Computed values

When BiSbTe in P3m1 (compare: elements) is calculated with DFT (LDA), the volume in the local-density approximation is 31.53 Å³ per atom and the E<sub>f</sub> (LDA) is -0.117 eV atom⁻¹.

When H<sub>7</sub>K<sub>4</sub>P<sub>3</sub> in R3 is calculated with r²SCAN, of the electrons alone, at long wavelengths, the RI is 1.677 and the birefringence δ is 0.100.

We ran DFT (r2SCAN) on Br<sub>3</sub>Pb in R-3 and found that its magnetic moment is 0.00 μB per atom.

When Ba<sub>4</sub>Cd<sub>3</sub>Pt in Im-3m is calculated with r²SCAN+rVV10, from the optical spectrum, the Drude plasma energy ħω_p is 4.25 eV.

When TlI3 in C2/m (gap: HSE06, wavelength: 589, thickness: 500) is calculated with an independent-particle absorption spectrum (r²SCAN+rVV10, shifted to HSE06's gap), the computed absorption onset relative to the band gap is 0.27 eV, the polarization anisotropy of the absorption onset is 0.22 eV, the theoretical maximum solar cell efficiency for a film 500 nm thick is 23.3 % and the birefringence value (Δn) at λ = 589 nm is 3.922.

When CrSeBr in Pmmn is calculated with hybrid DFT (HSE06), the computed minimum vertical gap between the valence and conduction bands is 1.07 eV.

We ran Boltzmann equation in r²SCAN on PbS<sub>3</sub>Zr in Pnma (temperature: 300) and found that its κ<sub>l</sub>,avg (300 K, phonon BTE, r2SCAN) is 1.20 W m-1 K-1.

We ran anisotropic Eliashberg theory in PBEsol on BaLi<sub>2</sub>Mg<sub>2</sub>Si<sub>2</sub> in R-3m and found that its superconducting transition temperature from anisotropic Eliashberg theory is 0.0 K.

We ran DFT (r2SCAN) on F<sub>5</sub>GaSc<sub>2</sub>Se<sub>2</sub> in I-4m2 and found that its ε<sub>s</sub> is 11.0.

When fergusonite LuNbO<sub>4</sub> is calculated with DFT (r2SCAN), the maximum phonon frequency ω<sub>max</sub> at the Gamma point (no NAC) is 812 1/cm, the Raman shift of the strongest line from 120 to 400 cm⁻¹ is 324 1/cm, the Raman efficiency of the most intense line between 120 and 400 cm⁻¹ is 274.1 10⁻⁹ per cm and steradian, the total Raman efficiency S<sub>tot</sub> in the 120–400 cm⁻¹ window without LO lines is 615.9 10⁻⁹ per cm and steradian and the integrated intensity of the strongest Raman peak between 120 and 400 cm⁻¹ relative to the whole spectrum is 19 %.

When O6V2Zn (C2) is measured, the density is 4.38 g/cm³ (single crystal, X-ray density). When brannerite-type O<sub>6</sub>V<sub>2</sub>Zn in C2/m is calculated with r²SCAN+rVV10, the D<sub>calc</sub> is 4.51 g/cc and the cohesive energy per atom is 5.55 eV atom⁻¹.

When SmTh in R-3m is calculated with DFT (r2SCAN), the D<sub>calc</sub> is 9.70 g/cc and the electronic DOS g(E<sub>F</sub>) is 1.371 per eV per atom.